* methylated amorphous SiO2 (a model of SiOCH), with 2.8 Si-CH3 and 1.4 OH per nm², reaction OH* + toluidine → C7H8N* + H2O (toluidine = p-toluidine), 1.45 nm² cell, gas at 10 Pa: transition-state theory on rev-vdW-DF2//r²SCAN+rVV10 (remark: not checked against measurements; one patch of a glass that a learned potential made; the slab may have a lower form) Arrhenius activation energy of desorption of the gaseous product (250 °C) 0.19 eV, log10 of the rate constant of desorption of the gaseous product in s⁻¹ (250 °C) 12.7
* amorphous Si3N4 with 4.3 NH2 and 4.3 NH per nm², reaction NH2* + OctPO3H2 → C8H18O3P* + NH3 (OctPO3H2 = octylphosphonic acid), 2.33 nm² cell, gas at 10 Pa: transition-state theory on HSE06-D3(BJ)//r²SCAN+rVV10 (remark: not checked against measurements; its edge-sharing tetrahedra may be unusually reactive; one patch of a glass that a learned potential made; other bonds change too; the slab has a lower form; with estimated vibrations) Arrhenius activation energy of desorption of the gaseous product (250 °C) 0.81 eV, log10 of the rate constant of desorption of the gaseous product in s⁻¹ (250 °C) 8.5
* amorphous Al2O3 with 7.2 OH per nm², reaction O-H* + Ru(EtCp)2 → O-Ru(EtCp)* + EtCpH (Ru(EtCp)2 = bis(ethylcyclopentadienyl)ruthenium) at a full inhibitor layer of (dimethylamino)trimethylsilane (bound by SiMe3(NMe2) + H* → SiC3H9* + C2H7N; 2.7 per nm²), less one molecule per cell,, 1.11 nm² cell, gas at 10 Pa: transition-state theory on r²SCAN+rVV10 (remark: not checked against measurements; one patch of a glass that a learned potential made; the slab has a lower form; with estimated vibrations) Arrhenius activation energy of desorption of the gaseous product (250 °C) 1.28 eV, log10 of the prefactor of desorption of the gaseous product in s⁻¹ (250 °C) 20.2, log10 of the rate constant of desorption of the gaseous product in s⁻¹ (250 °C) 7.8
* a-HfO2 (6.7 OH/nm²), reaction O-H* + Ru(EtCp)(NC4H4) → O-Ru(EtCp)* + pyrrole (Ru(EtCp)(NC4H4) = (ethylcyclopentadienyl)(pyrrolyl)ruthenium), surface cell area 1.19 nm², p = 10 Pa: transition-state theory on HSE06-D3(BJ)//r²SCAN+rVV10 (remark: not checked against measurements; one patch of a glass that a learned potential made) Arrhenius activation energy of desorption of the gaseous product (250 °C) 0.51 eV, log10 of the rate constant of desorption of the gaseous product in s⁻¹ (250 °C) 12.5
* amorphous Ta2O5 with 4.7 OH per nm², carrying the product of O-H* + Ru(dmbd)(CO)3 → O-Ru(CO)3(dmbd·H)*, reaction Ru(CO)3(dmbd·H)* + H2 → RuH(CO)3* + dmbd·H2, surface cell area 1.27 nm², p = 10 Pa: transition-state theory on optB88-vdW//r²SCAN+rVV10 (remark: not checked against measurements; one patch of a glass that a learned potential made; the precursor's own reaction is doubtful; the slab has a lower form) Arrhenius activation energy of desorption of the gaseous product (250 °C) 0.90 eV, log10 of the rate constant of desorption of the gaseous product in s⁻¹ (250 °C) 9.5
* hydroxylated m-ZrO2(-111) surface (4.5 bridging OH/nm²), reaction O-H* + HfCl4 → O-HfCl3* + HCl at a full inhibitor layer of trimethoxy(propyl)silane (bound by Si(nPr)(OMe)3 + H* → SiC5H13O2* + CH4O; 2.3 per nm²), less one molecule per cell,, surface cell area 1.33 nm², p = 10 Pa: transition-state theory on r²SCAN+rVV10 (remark: not checked against measurements; with estimated vibrations) Arrhenius activation energy of desorption of the gaseous product (250 °C) 0.39 eV, log10 of the prefactor of desorption of the gaseous product in s⁻¹ (250 °C) 15.2, log10 of the rate constant of desorption of the gaseous product in s⁻¹ (250 °C) 11.4
* amorphous WO3 with 4.1 OH/nm² (model of the native oxide on W), reaction O-H* + Ru(EtCp)2 → O-Ru(EtCp)* + EtCpH (Ru(EtCp)2 = bis(ethylcyclopentadienyl)ruthenium) at a full inhibitor layer of acetic acid (bound by AcOH + OH* → C2H3O2* + H2O; 3.4 per nm²), less one molecule per cell,, surface cell area 1.46 nm², p = 10 Pa: transition-state theory on HSE06-D3(BJ)//r²SCAN+rVV10 (remark: not checked against measurements; one patch of a glass that a learned potential made; the separated products may be too high; with estimated vibrations) Arrhenius activation energy of desorption of the gaseous product (250 °C) 0.83 eV, log10 of the rate constant of desorption of the gaseous product in s⁻¹ (250 °C) 11.6
* clean W(110), reaction C6H18NSi2* + H2O → SiMe3(NHSiMe3) + OH* at a full inhibitor layer of hexamethyldisilazane (bound by SiMe3(NHSiMe3) → Si2C6H18N* + ½ H2; 2.0 per nm²), surface cell area 1.48 nm², p = 10 Pa: transition-state theory on rev-vdW-DF2//r²SCAN+rVV10 (remark: r2SCAN+rVV10 missed its lab check on layers' densities and losses; some of the layer's molecules broke further as it was packed) Arrhenius activation energy of desorption of the gaseous product (250 °C) 0.73 eV, log10 of the rate constant of desorption of the gaseous product in s⁻¹ (250 °C) 11.7
* Cu2O(100) with 5.6 bridging OH per nm² (a model of copper's native oxide), reaction Ru(EtCp)2 → C14H17Ru* + H* (by C-H scission, and then H2O leaves to the gas; Ru(EtCp)2 = bis(ethylcyclopentadienyl)ruthenium) at a full inhibitor layer of (dimethylamino)trimethylsilane (bound by SiMe3(NMe2) + H* → SiC3H9* + C2H7N; 2.8 per nm²), 1.43 nm² cell, gas at 10 Pa: transition-state theory on rev-vdW-DF2//r²SCAN+rVV10 (remark: not checked against measurements; a surface atom is drawn up, over an unknown barrier; with estimated vibrations) Arrhenius activation energy of desorption of the gaseous product (250 °C) 1.15 eV, log10 of the rate constant of desorption of the gaseous product in s⁻¹ (250 °C) 5.4
* clean Cu(111), reaction [C6H6N]* + HfCp2Cl2 → Cl* + [C6H6N]Hf(C5H5)2Cl (HfCp2Cl2 = dichlorobis(cyclopentadienyl)hafnium) at a full inhibitor layer of aniline (bound by aniline → C6H6N* + ½ H2; 5.4 per nm²), surface cell area 1.48 nm², p = 10 Pa: transition-state theory on rev-vdW-DF2//r²SCAN+rVV10 (remark: not checked against measurements; a surface atom is drawn up, over an unknown barrier; with estimated vibrations) Arrhenius activation energy of desorption of the gaseous product (250 °C) 1.05 eV, log10 of the rate constant of desorption of the gaseous product in s⁻¹ (250 °C) 8.6
* clean Ru(0001), reaction [C7H5O]* + Ru(tmm)(CO)3 → [C7H5O]Ru(tmm)(CO)2* + CO (Ru(tmm)(CO)3 = tricarbonyl(trimethylenemethane)ruthenium) at a full inhibitor layer of benzaldehyde (bound by benzaldehyde → C7H5O* + ½ H2; 2.5 per nm²), surface cell area 1.57 nm², p = 10 Pa: transition-state theory on rev-vdW-DF2//r²SCAN+rVV10 (remark: not checked against measurements; with estimated vibrations) Arrhenius activation energy of desorption of the gaseous product (250 °C) 0.21 eV, log10 of the rate constant of desorption of the gaseous product in s⁻¹ (250 °C) 12.6